First-principles data

Formula  Space group  System  Theory  Remark  Result
HfO$_{2}$ in the orthorhombic Pbcn structure with 6.25% Co on the cation sublattice and 3.12% charge-compensating vacancies on the O sublattice  -  fully relaxed, single Hf$_{30}$Co$_{2}$O$_{62}$ SQS  GGA-PBEsol  not checked against measurements  energy relative to the polar Pca21 phase 85.4 meV per formula unit
isolated neutral C–Tc atom pair  -  pair energy minus the sum of the isolated-atom energies, lowest state found  scalar-relativistic r2SCAN  not checked against measurements  interaction energy (0.45 Å apart) 729.0 eV; interaction energy (0.5 Å apart) 539.8 eV; interaction energy (0.6 Å apart) 308.3 eV
β-Si3N4(0001) with 6.0 Cl and 6.0 NH per nm²  -  butanethiol adsorbed, 1.50 nm² cell  optB88-vdW//r2SCAN+rVV10  not checked against measurements  molecular adsorption energy (negative if bound) -0.49 eV
the reaction SiHF* → SiH* + F* on Si-terminated C54-TiSi2(111)  -  -  r2SCAN+rVV10//rev-vdW-DF2  not checked against measurements  reaction energy (each species adsorbed separately) 0.40 eV
rutile TiO$_{2}$ supercell (8 formula units) containing 1 oxygen vacancy and 2 Sc substituting for Ti  -  lowest-energy configuration found, (101) film coherently strained to MoO$_{2}$, space group P1, ideal rutile axes  DFT-LDA  not checked against measurements; undoped rutile TiO2 comes out much too soft; includes local shifts around the defects  mean polar displacement of Ti along a 0.053 Å; mean polar displacement of Ti along b 0.064 Å; mean polar displacement of Ti along c 0.000 Å; ionic polarization from formal charges 7.4 μC/cm²
dissociation of adsorbed SiBrI into SiI* and Br* on Si-terminated t-MoSi$_{2}$(112) (tetragonal)  -  -  harmonic transition-state theory on rev-vdW-DF2  this method missed its lab check on barriers  log10 of the forward rate constant in s⁻¹ (200 °C) 10.7; log10 of the forward rate constant in s⁻¹ (300 °C) 11.0; log10 of the forward rate constant in s⁻¹ (400 °C) 11.2
clean Ru(0001)  -  reaction [C2H3N3]* + Ru(tmm)(CO)3 → [C2H3N3]Ru(tmm)(CO)2* + CO (Ru(tmm)(CO)3 = tricarbonyl(trimethylenemethane)ruthenium) at a full inhibitor layer of 1,2,4-triazole (bound by triazole → C2H3N3*; 3.8 per nm²), 10 Pa gas pressure, 1.57 nm² cell  transition-state theory on r2SCAN+rVV10  not checked against measurements; from a constrained structure, not a true saddle; the separated products may be too high; with estimated vibrations  log10 of the net rate per site in s⁻¹, ignoring competing reactions (150 °C) -11.7; log10 of the net rate per site in s⁻¹, ignoring competing reactions (250 °C) -9.7; log10 of the net rate per site in s⁻¹, ignoring competing reactions (350 °C) -8.3
reaction CoH(PF3)4(g) + Al(C2H5)3(g) → CoAl(s) + 4 PF3(g) + 3 C2H4(g) + 2 H2(g)  -  -  ωB97M-V with measured sublimation enthalpies and rev-vdW-DF2's formation energy of the solid  this method missed its lab check  reaction enthalpy at 298 K 2.13 eV
non-crystalline InGaZnO$_{4}$ formed by cooling at 3 kelvin per picosecond  -  O atom (neighbours Ga at 1.80 Å (which has 4 O), Zn at 1.96 Å (4 O), In at 2.16 Å (5 O)), quenched structure 1, no defects, broadening of 1 eV, energy axis shifted so the ZnO peak matches experiment  LAK with a full core hole on r2SCAN geometries  such values missed their lab check; a learned potential made the glass  peak energy of the O K-edge absorption (5th of 6 peaks) 545.4 eV; peak energy of the O K-edge absorption (6th of 6 peaks) 547.1 eV
zeta-Nb$_{2}$O$_{5}$  -  lithium interstitial  HSE  a lower state may be missing; a less sure level; may be too deep; the host's gap is unsure; this method missed its lab check  transition level above valence band (+1/0) 4.04 eV; transition level below conduction band (+1/0) 0.13 eV
O vacancy near the monoclinic-ZrO$_{2}$(001)/amorphous-SiO$_{2}$ interface  -  interface 1, 5.9 Å deep in monoclinic ZrO$_{2}$, 3 bonds to Zr  HSE  one site in one model; this method missed its lab check  transition level above valence band of amorphous SiO2 (+1/0) 4.62 eV; transition level below conduction band of amorphous SiO2 (+1/0) 2.86 eV; transition level above valence band of monoclinic ZrO2 (0/-1) 5.04 eV; transition level below conduction band of monoclinic ZrO2 (0/-1) 0.16 eV; transition level above valence band of amorphous SiO2 (0/-1) 5.60 eV; transition level below conduction band of amorphous SiO2 (0/-1) 1.87 eV
a-SiO$_{2}$ slab with 4.1 surface OH per nm²  -  MoCl5 adsorbed on a full inhibitor layer of dichlorodimethylsilane (bound by SiMe2Cl2 + H* → SiC2H6Cl* + HCl; 2.8 per nm²), less one molecule per cell,, 10 Pa gas pressure, 1.45 nm² cell  transition-state theory on rev-vdW-DF2//r2SCAN+rVV10  not checked against measurements; one patch of a glass that a learned potential made; the slab has a lower form; with estimated vibrations  log10 of the equilibrium fractional coverage by the intact molecule, ignoring reactions (400 °C) -9.2
a 4-atom Ru cluster on monolayer 1T-SnS2  -  lowest form found, unreacted with the surface  rev-vdW-DF2  the same calculation in r2SCAN+rVV10 missed its lab check; a much lower form may have been missed; rests on an intact structure that is metastable against reacting with the surface; the flat form isn't level  energy to detach one atom as an isolated adatom 2.25 eV; energy to split into adsorbed clusters of 2 and 2 atoms 4.88 eV
ligand substitution in aqueous medium ([Ta(C$_{2}$H$_{3}$O$_{2}$)(OH)$_{4}$(H$_{2}$O)] + C$_{2}$H$_{4}$O$_{2}$ ⇄ [Ta(C$_{2}$H$_{3}$O$_{2}$)$_{2}$(OH)$_{3}$] + 2 H$_{2}$O)  -  ligand, in any protonation state: acetate  r2SCAN-D4/SMD//B3LYP-D4 with no outer waters  not checked against measurements, and ωB97M-V/SMD's mean absolute error on binding constants is 8.1 log units  log10 of the equilibrium constant at 25 °C 0.3
gas-phase dissociative electron attachment e⁻ + Si(OMe)3(StBu) → Si(OMe)3⁻ + StBu  -  -  ωB97M-V//ωB97X-D3(BJ)  not checked against measurements  thermochemical threshold energy at 0 K 2.62 eV
free-standing wurtzite (P6_3mc) AlN(10-10) slab with 6 cation layers  -  cell: 2×1, cell area: 31 Å², H$_{2}$O uptake: 4 per face per cell  r2SCAN+rVV10  not checked against measurements  mean cation Bader charge in cation layer 1 (counted from the surface, mean of both faces) 2.45 e; mean cation Bader charge in cation layer 2 (counted from the surface, mean of both faces) 2.42 e; mean cation Bader charge in cation layer 3 (counted from the surface, mean of both faces) 2.42 e
chlorine-passivated Si(100)-2×1 surface with one chlorine atom on each dimer atom  -  etch step Cl2(g) → Cl (on a further Si) + Cl (on a further Si), with the surface's Si-Si parted (the first reaction of Cl2 near the C-Si back bond of (*Si)2CCl2; once the site has reacted with 1 Cl2; C in place of the reacting Si atom), 1.18 nm² surface cell  r2SCAN+rVV10  includes the strain of a crowded layer  zero-point correction to the activation barrier (from the adsorbed state) 0.01 eV; zero-point correction to the transition-state energy (relative to the separated reactants) 0.01 eV; zero-point correction to the adsorption energy before reaction 0.01 eV; zero-point correction to the reaction energy (from the separated reactants to the product) 0.05 eV
amorphous In-Ga-Zn oxide (In:Ga:Zn = 1:2:1)  -  Ga atom (neighbours O at 1.82, 1.83 and 1.90 Å; H at 2.20 Å; nearest metal Zn at 2.74 Å; 1.72 Å from the defect) with the most spin in its sphere at an O vacancy holding one H (charge 0; as H on metal; the missing O was bonded to 1 In, 2 Ga and 1 Zn; nearest metals Ga at 1.7 Å, In at 1.8 Å, Ga at 2.1 Å, Zn at 2.6 Å and Zn at 3.6 Å)  HSE06 on r2SCAN geometries  not checked against measurements; a learned potential made the glass; this method's Ga and In couplings were 30 to 70% too small in two measured radicals; the isotropic part lacks core polarization; this form is never the stable one in HSE06  isotropic ⁶⁹Ga hyperfine coupling 1309 MHz; principal ⁶⁹Ga hyperfine value (smallest in size) 1242 MHz; principal ⁶⁹Ga hyperfine value (middle in size) 1246 MHz; principal ⁶⁹Ga hyperfine value (largest in size) 1439 MHz
gaseous Mo(C2H4)⁻  -  quartet, anion of: (ethylene)molybdenum  ωB97X-D3(BJ)  a ground state's spin is unsure  Hirshfeld charge on the Mo atom -0.42 e; Hirshfeld charge on the ethylene ligand -0.57 e; Hirshfeld spin population on the Mo atom 2.97; Hirshfeld spin population on the ethylene ligand 0.03
B$_{2}$CoTa  Pnma, orthorhombic  r2SCAN-relaxed structure, b < a < c  r2SCAN + SOC + Boltzmann transport with a constant mean free path  not checked against measurements  transverse orbital magnetoresistance Δρ/ρ (averaged over three axes, with field times mean free path at 100 T nm) 2.6 %; transverse orbital magnetoresistance Δρ/ρ (averaged over three axes, with field times mean free path at 1000 T nm) 90 %; longitudinal orbital magnetoresistance Δρ/ρ (averaged over three axes, with field times mean free path at 100 T nm) 0.74 %; longitudinal orbital magnetoresistance Δρ/ρ (averaged over three axes, with field times mean free path at 1000 T nm) 16 %
chlorine substituting for oxygen in amorphous indium zinc oxide with In:Zn = 1:2  -  O site originally coordinated by Zn (1.88 Å) and two In (2.03, 2.05 Å), E$_{F}$ at the CBM, referenced to ½Cl$_{2}$ and ½O$_{2}$  DD-PBE0  a learned potential made the glass; not checked against measurements; one site in one model; the ion has left its site, so it's more like an interstitial near a neutral vacancy; includes a lasting rearrangement of the glass  formation energy (charge -1) 2.26 eV
Si$_{28}$B$_{24}$N$_{54}$C$_{8}$H$_{10}$ model of amorphous SiBCN with 8 at.% hydrogen  -  one Ar atom, at one cell's bottleneck, in a ring of 5 Si, 4 B, 1 C and 8 N atoms, centred 1.71 Å from the nearest atom of the undisturbed glass, closest contact Ar to H 1.91 Å, at the transition state  r2SCAN+rVV10  the glass is a bond-switching model  Bader charge of Ar -0.01 e; largest displacement of an atom of the glass 0.22 Å; strain energy of the glass 0.17 eV
HfCp(NMe2)3 adsorbed on W(110), with half a layer of O in threefold hollows (2×1)  -  coverage 0.88 per nm², intact  r2SCAN+rVV10  at best metastable, as a reacted form is lower in r2SCAN+rVV10  shortest bond from adsorbate N to surface W 2.35 Å; shortest bond from adsorbate Hf to surface O 2.20 Å; largest change in Hf-N bond length on adsorption 0.262 Å; largest change in Hf-C bond length on adsorption 0.100 Å; largest change in C-N bond length on adsorption 0.041 Å
B$_{3}$Ru$_{2}$  P6$_{3}$/mmc, hexagonal  crystal structure from r2SCAN  r2SCAN + SOC + Boltzmann transport with a constant mean free path  not checked against measurements  transverse orbital magnetoresistance Δρ/ρ (averaged over three axes, with field times mean free path at 100 T nm) 0.31 %; transverse orbital magnetoresistance Δρ/ρ (averaged over three axes, with field times mean free path at 1000 T nm) 15 %; longitudinal orbital magnetoresistance Δρ/ρ (averaged over three axes, with field times mean free path at 100 T nm) 0.024 %; longitudinal orbital magnetoresistance Δρ/ρ (averaged over three axes, with field times mean free path at 1000 T nm) 0.96 %